First-principles data

DFT-HSE06 run on Nb6O16Pb (Amm2) (remark: doubtful: it includes the strain energy of another functional's geometry) finished: E_form = -2.61 eV per atom
MACE-MPA-0 (machine-learned potential) run on AlCuSe4Sn (Imma) finished: E_form = -0.50 eV per atom
DFT (LDA) run on CSi3 (P-4m2) (remark: doubtful: it includes the strain energy of another functional's geometry) finished: E_form = 0.19 eV per atom
OFR2 run on Co8Ge (I4/mmm) (remark: doubtful: it includes the strain energy of another functional's geometry) finished: E_form = -0.02 eV per atom
N12 run on In4N3P (Cm) finished: E_form = 0.21 eV per atom
PET-OMat-S (machine-learned potential) run on Fe7PdPt4 (P-1) finished: E_form = -0.11 eV per atom
DFT-r2SCAN run on Pb3S3SeZn (R3m) finished: E_form = -0.60 eV per atom
DFT-PBEsol run on C3Y4 (I-43d) finished: E_form = -0.30 eV per atom
MACE-MPA-0 (machine-learned potential) run on C2H6Hg (P21/c) (remark: doubtful: it includes the strain energy of another functional's geometry) finished: E_form = -0.13 eV per atom
RPA@r2SCAN run on LiVRuSi (F-43m) (remark: doubtful: it includes the strain energy of another functional's geometry) finished: E_form = -0.47 eV per atom
DFT-PBEsol run on SrCaAgMg (P-1) finished: E_form = -0.16 eV per atom
SCAN run on AlCuSe4Ti (I-4) finished: E_form = -0.85 eV per atom
DFT-r2SCAN run on Ag8Pb (I4/mmm) finished: E_form = 0.04 eV per atom
DFT-PBEsol run on TbPt2Si2 (I4/mmm) finished: E_form = -1.07 eV per atom
SevenNet-l3i5 (machine-learned potential) run on AlCoNi6 (P4/mmm) finished: E_form = -0.21 eV per atom
PET-OMat-S (machine-learned potential) run on Cr2NiS4 (Fd-3m) finished: E_form = -0.64 eV per atom